With r²SCAN, we obtain for Sc4Rh3Ga (P4/mmm) a compression modulus of 128 GPa.
With r2SCAN+U+rVV10, we obtain for FeAuBr4 (P-42c) a VB1–VB2 splitting in the spin channel of the VBM of 0.02 eV.
Calculations on C4H15N5O5S (P-1) with r2SCAN+rVV10 yield a mean net atomic charge of C from Bader analysis of 1.06 e, a mean net atomic charge of H from Bader analysis of 0.36 e, a mean net atomic charge of O from Bader analysis of -1.40 e, a mean net atomic charge of N from Bader analysis of -1.34 e and a mean net atomic charge of S from Bader analysis of 4.06 e.
Calculations on CsRbAt2O6 (Pm) with r²SCAN yield a mean Cs Bader volume of 30.7 Å3, a mean Rb Bader volume of 24.9 Å3, a mean At Bader volume of 16.4 Å3 and a mean O Bader volume of 16.2 Å3.
Calculations on CsNaAl2Br8 (R-3) with r2SCAN+rVV10 yield an atomic volume of 32 Å³ per atom.
With r2SCAN + spin-orbit coupling, we obtain for C4H3AgN2O (P21/c) a r2SCAN+SOC band gap of 2.69 eV.
With r2SCAN+rVV10, we obtain for Hg2As3Br (C2/c) an electron effective mass along an axis tilted 4 degrees from [101] of 0.27 m_e, a me* along b of 0.37 m_e and an electron effective mass along an axis tilted 5 degrees from [10−1] of 0.57 m_e.
With r²SCAN, we obtain for Sc2GaGe (P21/m) an E_form of -0.8 eV/atom.
Calculations on LaCo6Ge6 (P6/mmm) with r²SCAN yield a Ge 4s electron count per atom (filled states) of 1.4, a Ge 4s-band center vs. EF (occupied states) of -9.09 eV, a Ge 4p electron count per atom (filled states) of 2.8 and a Ge 4p-band center vs. EF (occupied states) of -3.99 eV.
With r²SCAN, we obtain for PbCr5S8 (C2/m) a Pb 6s electron count per atom (filled states) of 1.9, a Pb 6s-band center vs. EF (occupied states) of -8.51 eV, a Pb 6p electron count per atom (filled states) of 1.7, a Cr 3d electron count per atom (filled states) of 4.7, a Cr 3d-band center vs. EF (occupied states) of -3.44 eV and a S 3p electron count per atom (filled states) of 4.7.
With r2SCAN+U, we obtain for Sr2VF7 (P21/c) a 11 component of the elastic stiffness tensor in Voigt notation of 108 GPa, a 12 component of the elastic stiffness tensor in Voigt notation of 58.3 GPa, a 13 component of the elastic stiffness tensor in Voigt notation of 58.2 GPa, a 22 component of the elastic stiffness tensor in Voigt notation of 141 GPa, a 23 component of the elastic stiffness tensor in Voigt notation of 63.4 GPa and a 33 component of the elastic stiffness tensor in Voigt notation of 127 GPa.
With r2SCAN+rVV10, we obtain for La4BiSe3 (I4/mmm) a worst-axis ρ0λ of 20.3 ×10⁻¹⁶ Ω m².